{"formula": "LiCaCl₃", "sg": "Cmc2₁, no. 36", "case": "[001], [010] shear strain component = +2.25%", "xc": "rev-vdW-DF2", "energy relative to the unstrained cell [meV/atom]": 0.499, "shear stress [GPa]": 0.318}
{"formula": "AgFe₂SbTe₄", "sg": "Aem2, no. 39", "case": "ε_biax = -2.4% in the (001) plane", "xc": "SevenNet-0 (machine-learned potential)", "energy relative to the unstrained cell [meV/atom]": 2.324, "mean in-plane stress, positive in tension [GPa]": -0.409}
{"formula": "MnCoPd₂Ni₈", "sg": "P1̄, no. 2", "case": "+2.4% biaxial strain in (001), no Poisson relaxation", "xc": "PET-OMat-S (machine-learned potential)", "energy relative to the unstrained cell [meV/atom]": 16.44, "mean in-plane stress, positive in tension [GPa]": 8.745}
{"formula": "Mg2SnS4", "sg": "I-42m", "case": "+2.4% biaxial strain in the (100) plane", "xc": "SevenNet-0 (machine-learned potential)", "energy relative to the unstrained cell [meV/atom]": 3.539, "mean in-plane stress, positive in tension [GPa]": 0.880}
{"formula": "B20 CrGe", "case": "ε = +1.5% along [111], all other strain components zero", "xc": "SevenNet-l3i5 (machine-learned potential)", "energy relative to the unstrained cell [meV/atom]": 2.194, "uniaxial stress, positive in tension [GPa]": 3.408}
{"formula": "stannite Cu₂CdSnSe₄", "sg": "I4̄2m, no. 121", "case": "[100], [001] shear strain component = +2.25%", "xc": "AM05", "energy relative to the unstrained cell [meV/atom]": 1.153, "shear stress [GPa]": 0.649}
{"formula": "Na₂Hg₂CaBi₂", "sg": "R3̄m, no. 166", "case": "ε_biax = +2% in the (0001) plane", "xc": "DFT-PBEsol", "remark": "doubtful", "energy relative to the unstrained cell [meV/atom]": 4.920}
{"formula": "NbSe2Cl2", "case": "sheet, +2% uniaxial strain in its plane, at right angles to a shortest lattice vector, other dimensions held", "xc": "DFT-r2SCAN", "energy relative to the unstrained cell [meV/atom]": 2.677, "uniaxial stress, positive in tension [N/m]": 1.305}
{"formula": "M'-LuTaO₄", "sg": "P2/c, no. 13", "case": "ε_biax = +0.75% in the (010) plane", "xc": "PET-MAD-S 1.6+D3(BJ) (machine-learned potential)", "energy relative to the unstrained cell [meV/atom]": 1.460, "mean in-plane stress, positive in tension [GPa]": 2.616}
{"formula": "Rb₂PdH₆", "sg": "Fm3̄m, no. 225", "case": "ε_biax = +1% in the (001) plane", "xc": "PET-OMat-S+D3(BJ) (machine-learned potential)", "energy relative to the unstrained cell [meV/atom]": 0.279, "mean in-plane stress, positive in tension [GPa]": 0.263}
{"formula": "NiAgGa₄", "sg": "P4/mmm, no. 123", "case": "ε = -3% along [001], all other strain components zero", "xc": "DFT-PBEsol", "remark": "doubtful", "energy relative to the unstrained cell [meV/atom]": 5.949}
{"formula": "SnCd₃STe₃", "sg": "P3m1, no. 156", "case": "ε_biax = -0.8% in the (112̄0) plane", "xc": "DFT-r2SCAN", "energy relative to the unstrained cell [meV/atom]": 0.742, "mean in-plane stress, positive in tension [GPa]": -0.364}
{"formula": "Cu2InGa4", "sg": "C2/m", "case": "-3% biaxial strain in the (100) plane", "xc": "SOGGA", "remark": "doubtful", "energy relative to the unstrained cell [meV/atom]": 11.62}
{"formula": "ordered In₀.₆Al₀.₄P₀.₂Sb₀.₈", "sg": "C2, no. 5", "case": "ε_biax = -1.5% in the (001) plane", "xc": "PET-OMAD-S (machine-learned potential)", "energy relative to the unstrained cell [meV/atom]": 3.302, "mean in-plane stress, positive in tension [GPa]": -1.197}
{"formula": "rutile MgF₂", "sg": "P4₂/mnm, no. 136", "case": "+3% biaxial strain in (110), no Poisson relaxation", "xc": "DFT-PBEsol", "energy relative to the unstrained cell [meV/atom]": 14.81, "mean in-plane stress, positive in tension [GPa]": 6.688}
{"formula": "In5GaAs2Sb4", "sg": "Cm", "case": "+1% biaxial strain in the (010) plane, other dimensions held", "xc": "DFT-PBEsol", "energy relative to the unstrained cell [meV/atom]": 2.098, "mean in-plane stress, positive in tension [GPa]": 1.080}
{"formula": "Ba₂TlPCl₂", "sg": "P6̄m2, no. 187", "case": "ε = -2.25% along [11̄00], all other strain components zero", "xc": "DFT-PBEsol", "energy relative to the unstrained cell [meV/atom]": 2.779, "uniaxial stress, positive in tension [GPa]": -1.032}
{"formula": "NbGe", "sg": "Immm, no. 71", "case": "uniaxially strained by -1.5% along [100]", "xc": "PET-MAD-S 1.6 (machine-learned potential)", "energy relative to the unstrained cell [meV/atom]": 0.960, "uniaxial stress, positive in tension [GPa]": -1.107}
{"formula": "CuGaTi₂O₆", "sg": "R3, no. 146", "case": "ε_biax = -1.2% in the (101̄0) plane", "xc": "DFT-PBEsol", "energy relative to the unstrained cell [meV/atom]": 2.783, "mean in-plane stress, positive in tension [GPa]": -3.462}
{"formula": "L12 Au₃Cu", "case": "ε_biax = +1% in the (111) plane", "xc": "PET-MAD-S 1.6 (machine-learned potential)", "energy relative to the unstrained cell [meV/atom]": 1.386, "mean in-plane stress, positive in tension [GPa]": 1.304}
{"formula": "CoRh₃Bi₄P₄", "sg": "P1, no. 1", "case": "ε_biax = -2% in the (100) plane", "xc": "DFT-r2SCAN", "energy relative to the unstrained cell [meV/atom]": 13.13, "mean in-plane stress, positive in tension [GPa]": -5.524}
{"formula": "KLiCrO4", "sg": "I-4", "case": "+2% biaxial strain in the (001) plane, other dimensions held", "xc": "PET-MAD-S 1.6 (machine-learned potential)", "energy relative to the unstrained cell [meV/atom]": 2.911, "mean in-plane stress, positive in tension [GPa]": 1.288}
{"formula": "Co₃N", "sg": "P6₃22, no. 182", "case": "+1.6% biaxial strain in (101̄0), no Poisson relaxation", "xc": "DFT-r2SCAN", "remark": "doubtful", "energy relative to the unstrained cell [meV/atom]": 7.577, "mean in-plane stress, positive in tension [GPa]": 7.670}
{"formula": "ordered In₀.₈Ga₀.₂Sb", "sg": "I4̄, no. 82", "case": "[001], [100] shear strain component = +4.5%", "xc": "DFT-PBEsol", "energy relative to the unstrained cell [meV/atom]": 5.737, "shear stress [GPa]": 1.271}
{"formula": "Au₃AgSn₃", "sg": "Cm, no. 8", "case": "+1% biaxial strain in (100), no Poisson relaxation", "xc": "SevenNet-l3i5 (machine-learned potential)", "energy relative to the unstrained cell [meV/atom]": 1.829, "mean in-plane stress, positive in tension [GPa]": 1.231}
{"formula": "Bi2O3", "sg": "P-421c", "case": "+1% uniaxial strain along [110]", "xc": "MACE-MPA-0+D3(BJ) (machine-learned potential)", "energy relative to the unstrained cell [meV/atom]": 0.345, "uniaxial stress, positive in tension [GPa]": 0.626}
{"formula": "Sn₅S₇", "sg": "P3̄m1, no. 164", "case": "ε_biax = +1.6% in the (0001) plane", "xc": "rev-vdW-DF2", "remark": "doubtful", "energy relative to the unstrained cell [meV/atom]": 3.021}
{"formula": "Sc₄Au₃Cu", "sg": "P4/mmm, no. 123", "case": "ε_biax = +0.75% in the (001) plane", "xc": "DFT-r2SCAN", "remark": "doubtful", "energy relative to the unstrained cell [meV/atom]": 0.956}
{"formula": "ordered In₀.₆Al₀.₄As₀.₄Sb₀.₆", "sg": "R3m, no. 160", "case": "-3% biaxial strain in (0001), no Poisson relaxation", "xc": "DFT-PBEsol", "energy relative to the unstrained cell [meV/atom]": 21.27, "mean in-plane stress, positive in tension [GPa]": -4.058}
{"formula": "TaNbRuCo3", "sg": "R3m", "case": "+0.8% biaxial strain in the (11-20) plane", "xc": "MACE-MPA-0 (machine-learned potential)", "energy relative to the unstrained cell [meV/atom]": 1.720, "mean in-plane stress, positive in tension [GPa]": 2.512}
{"formula": "ordered GeTe₀.₅Se₀.₅", "sg": "P4/mmm, no. 123", "case": "ε = +1% along [110], all other strain components zero", "xc": "r2SCAN+rVV10", "energy relative to the unstrained cell [meV/atom]": 1.228, "uniaxial stress, positive in tension [GPa]": 1.725}
{"formula": "ordered Ga₀.₆₂₅Al₀.₃₇₅P", "sg": "Amm2, no. 38", "case": "uniaxially strained by -1% along [001]", "xc": "GFN1-xTB (tight binding)", "energy relative to the unstrained cell [meV/atom]": 0.451, "uniaxial stress, positive in tension [GPa]": -0.656}